crystal	symmetry	case	functional	remark	result
Si_3≡C• defect near the interface of SiO2 on the polar faces of 4H-SiC	-	0.8 Å into the 4H-SiC from interface 2, the C face, (000-1), of 4H-SiC against SiO2, total charge +1, reaction: among the atoms of C-H + H on an anion, a step that breaks O-H and forms C-H	HSE06	one path at one site in one model; the reactants have a lower arrangement; this method missed its lab check	ΔE_rxn 0.97 eV
NH2/NH-terminated β-Si3N4(0001) (6.0 and 6.0 nm⁻², respectively)	-	reaction N-H* + Al(OiPr)3 → N-Al(OiPr)2* + iPrOH (first ligand exchange), slab area 1.50 nm² per cell	HSE06-D3(BJ)//r2SCAN+rVV10 with a ωB97M-V cluster correction	r2SCAN+rVV10 missed its lab check on barriers	activation energy from the adsorbed state 1.27 eV; energy of the transition state with respect to the infinitely separated reactants -1.12 eV; reverse barrier height measured from the adsorbed product state 0.54 eV
2H-MoS2 (P63/mmc) with a substitutional C_S density of 7.7×10²⁰ cm⁻³ (2.08% of the S sublattice)	-	bulk layered structure, periodically repeated neutral impurities, r2SCAN+rVV10 lattice of the pure host, spin-orbit coupling not included	r2SCAN on r2SCAN+rVV10 geometries	not checked against measurements; the valence band edge is ill-defined	computed in-gap impurity band centroid above the valence band edge 0.45 eV; computed onset of the in-gap impurity band (VBM set to zero) 0.42 eV; computed upper limit of the impurity-induced band of gap states above the valence band maximum (VBM) 0.53 eV; electron occupancy of the impurity band in the bandgap 0.0 %; projection of the in-gap impurity band onto the C atom 19 %; weight of the in-gap impurity band on the neighbors of C 12 %
(La, Sc) co-doped Ruddlesden-Popper Sr4Ti3O10 (2 La on Sr sites and 2 Sc on Ti sites per 2 formula units)	-	most stable configuration found, fully relaxed (zero stress), space group P1, RP cell axes ordered a ≤ b, single domain, clamped, 0 K	r2SCAN+rVV10 with PBEsol's Born charges and ε∞	this method missed its lab check; the Ruddlesden-Popper cell can't hold tilts that may lower it; the cell is polar, so this may be a frozen ferroelectric's response	lowest principal static dielectric constant 25.0; second-largest principal static dielectric constant 80.3; largest principal zero-frequency dielectric constant 96.5
Si/Ti-terminated TiSi(210) with B in a subsurface interstitial position	-	axes b < c < a, 1.0 B atoms/nm², most stable site up to 2.15 Å deep	rev-vdW-DF2	run without spin, though it may be magnetic; a host atom moved far off its site	frequency ν of the softest of the three localized B modes with the host held fixed 312 1/cm; middle of the three vibrational frequencies of B (host atoms fixed) 425 1/cm; wavenumber ν̃ of the highest of three localised boron vibrations in a static lattice 627 1/cm
the gas-phase reaction TaCl4(Me-amd) → TaCl3(Me-amd) + Cl	-	Me-amd: N,N'-dimethylacetamidinato	a collision-limit estimate on CCSD(T)//PBE0-D3(BJ)	not checked against measurements	log₁₀ of the upper-bound high-pressure-limit rate coefficient in s⁻¹ at 200 °C -23.4; log₁₀ of the upper-bound high-pressure-limit rate coefficient in s⁻¹ at 300 °C -16.3; log₁₀ of the upper-bound high-pressure-limit rate coefficient in s⁻¹ at 400 °C -11.3
aminated m-HfO2(001) (3.8 μ-NH2 nm⁻², 3.8 μ-OH nm⁻²)	-	surface O atom (bonded to 2 Hf, and to Hf of the adsorbate; accepting an H bond from O; 0.4 Å below the adsorbate-free surface's top heavy atom) beside intact adsorbed HfCl4, surface coverage 0.95 nm⁻²	r2SCAN+rVV10	the surface is metastable, as it has a lower form	smallest bond length d(O–Hf) 2.07 Å; largest bonded O–Hf distance 2.12 Å; distance from surface O to the bonded Hf atom of the adsorbate 2.05 Å; r(H···A) as hydrogen-bond acceptor from O–H 1.75 Å
amorphous In-Zn oxide (In:Zn = 2:1)	-	O atom (of a hydroxyl; neighbours In at 2.18 Å (which has 5 O), In at 2.30 Å (6 O), In at 2.63 Å (6 O); H at 0.978 Å; 0.98 Å from the defect) at interstitial H (charge +1; as a hydroxyl; nearest metals Zn at 2.7 Å, In at 2.7 Å, In at 2.9 Å, Zn at 3.0 Å and In at 3.2 Å), 1 eV broadening, energy scale calibrated to ZnO's measured peak	r2SCAN with half a core hole	not checked against measurements; a learned potential made the glass	O K-edge σ_abs at peak 1 of 2 0.77 Mb; oxygen K-edge photoabsorption cross section at peak 2 of 2 1.46 Mb
gaseous SiClBr	-	name: bromochlorosilylene	binary-encounter-Bethe (BEB) theory on G0W0 levels//ωB97X-D3(BJ)	not checked against measurements	total electron ionization cross section at 10 eV 0.0165 Å²; total electron ionization cross section at 12 eV 0.592 Å²; total electron ionization cross section at 15 eV 2.36 Å²; total electron ionization cross section at 20 eV 5.28 Å²; total electron ionization cross section at 30 eV 8.78 Å²; total electron ionization cross section at 50 eV 11.0 Å²
bare (110) surface of RuAl	-	ordered monolayer of the thiol C11H24S (R-SH → RS* + ½ H2, R = undecyl), molecular coverage 3.19 nm⁻², 2 per periodic cell	r2SCAN+rVV10 on rev-vdW-DF2 geometries	this kind of calculation missed its lab check; r2SCAN+rVV10's magnetism here may be an artefact; such changes were mostly too negative	work function change upon coating -1.06 eV
SiO2(101) (α-cristobalite, 4.9 single silanols/nm²)	-	band of the Si-O stretch of OH bonded to Si (mixed with the bend of OH bonded to Si; motion of the slab's own bonds; the lower in wavenumber of 2 such; 2 modes per cell) at the reacting site before the step O-H* + Ir(MeCp)(chd) → O-Ir(chd)* + MeCpH (chd = 1,3-cyclohexadiene), supercell cross-section 1.6 nm²	PBEsol	-	⟨d⟩ of the stretching bonds 1.642 Å
an O vacancy holding one H in amorphous In-Hf-Zn oxide (In:Hf:Zn = 3:1:2)	-	mean over sites	DD-PBE0	a learned potential made the glass; not checked against measurements	energy of reaction per H for incorporation of H from H2 gas into the vacancy, q = 0 before and +1 after filling, E_F at CBM (negative = exothermic) -0.02 eV; energy of reaction per H for incorporation of H from H2 gas into the vacancy, q = +2 before and +1 after filling, E_F at CBM (negative = exothermic) -0.78 eV
NH4⁺-assisted Si–N cleavage by aqueous HF2⁻ in the Si(CH2SiH3)(OH)2-NHSiH3 model of SiCN	-	explicit solvation by 3 extra waters, 1 molar etchant in preassociated form, associative channel	ωB97M-V/SMD//B3LYP-D4	this method missed its lab check; ωB97M-V's Si-N barriers are far below those from measured etch rates	gas-phase ΔE_el part of the activation Gibbs energy at 25 °C 0.4 kJ/mol; continuum solvation component of the Gibbs free energy barrier at 25 °C -22.7 kJ/mol; vibrational zero-point term in the activation Gibbs energy at T = 25 °C 21.2 kJ/mol; thermal contribution to the activation enthalpy (excluding zero-point energy) at 25 °C -3.5 kJ/mol; −TΔ‡S (25 °C) 62.2 kJ/mol
otherwise chlorine-terminated Ge(001) 2x1 surface	-	reaction CH3* + H* → CH4(g) (recombinative desorption) at the two atoms of one dimer (Ge-CH3 and Sn-H), periodic surface cell, 2.56 nm²	rev-vdW-DF2//r2SCAN+rVV10	not checked against measurements; the surface rearranged as it relaxed	reaction energy ΔE_r to the isolated products 0.30 eV; pre-desorption reaction energy (to adsorbed products) 0.07 eV; desorption energy of the gaseous product 0.23 eV
single H atom on a pristine freestanding 1H-WS2 monolayer	-	at the TS for diffusion through the layer	RPBE-D3(0) on r2SCAN+rVV10 geometries	bonds of the sheet break open	net spin moment 1 μ_B
the reaction Al(Me-amd)I2* → AlI2* + Me-amd* on Al/Cu-terminated θ-CuAl2(101)	-	Me-amd: N,N'-dimethylacetamidinate	optB88-vdW//rev-vdW-DF2	the same calculation in rev-vdW-DF2 missed its lab check; the top lies below the separated reactants or products	activation energy from the adsorbed reactant 0.29 eV; transition-state energy referenced to the vapour-phase reactant -1.53 eV
Pca2₁ ZrO2 with 6.25% Sn on the cation sites	-	epitaxially strained to the (111) plane of the polar phase at 0% biaxial strain, in its own lowest-energy orientation, single Zr30Sn2O64 SQS	HSE06 on r2SCAN+rVV10 geometries	not checked against measurements	computed energy gap (counting any defect levels) 5.30 eV
gaseous BCl2(iPr-amd)⁺	-	doublet, cation of: dichloro(N,N'-diisopropylacetamidinato)borane	ωB97X-D3(BJ)	-	B–Cl distance (center to ligand) 1.779 Å; B–N distance (center to ligand) 1.620 Å; ∠Cl–B–Cl 119 degrees; Cl-B-N bond angle (min.) 112 degrees; ∠(Cl–B–N)_max 114 degrees; ∠N–B–N 78 degrees
surface step Si3H8* + F* → SiH3SiH2SiH2* + HF* on the Si/Ti-terminated (0001) face of Ti5Si3	-	-	r2SCAN+rVV10//rev-vdW-DF2	the same calculation in rev-vdW-DF2 missed its lab check; run without spin, with rev-vdW-DF2's change with spin added; the program warned about an electronic state; a much lower path may exist; only an estimate, as no saddle converged	activation barrier from reactants adsorbed at infinite separation 2.52 eV
CuAu-I ordered InGaAs2	P-4m2	Be on Ga's site next to Te on As's site, In and Ga in alternate (001) planes (the real alloy is mostly random), charge 0, atom: In with 3 As at 2.60 to 2.61 Å and 1 Te at 2.84 Å, 2.8 Å from the defect	PBEsol ΔSCF on r2SCAN geometries	such values missed their lab check, which had only other elements; one k-point can split like atoms by about 0.3 eV	In 3d BE shift vs. pristine crystal 0.19 eV
Hf(NEtMe)4 adsorbed on bare Al(111)	-	adsorbed without dissociation, 0.69/nm²	r2SCAN+rVV10	some Bader basins are ill defined	adsorbate net charge from Bader analysis -0.59 e
HfO2/SiO2 on Si(110)	-	O atom (bonded to 3 Hf at 1.99 to 2.05 Å; 2.8 Å from the defect's centre; 1.5 Å into the amorphous HfO2 from the SiO2/HfO2 interface nearest the channel's upper face) at an O vacancy (charge 0; 0.9 Å into the amorphous HfO2 from the SiO2/HfO2 interface nearest the channel's upper face) in a stack	HSE06 ΔSCF	atoms' shifts narrowly missed their lab check; one small model of the interface; includes this model's interface dipole	O 1s binding energy shift with respect to the average peak position within the amorphous SiO2 on top of the channel without the defect -1.67 eV
bare rutile SnO2(110)	-	ordered monolayer of the thiol C12H10S (R-SH → RS* + H*, R = biphenyl-4-yl, H* on a surface anion), molecular coverage 2.33 nm⁻², 1 per periodic cell	rev-vdW-DF2	sensitive to the slab's thickness	number of adsorbate–surface bonds averaged over the molecules 1 per molecule; S_ads–Sn_surf bond distance 2.52 Å
MgF2(110)	-	ligand transfer F* + Sn(acac)2 → acac* + SnF(acac), which hands acac to a top Mg atom (originally bonded to 5 F), 1.58 nm² cell	HSE06-D3(BJ)//r2SCAN+rVV10	not checked against measurements	energy of the lowest-energy bound state located relative to the separated reactants -2.90 eV; reaction energy from the most strongly bound state found to the separated products 2.22 eV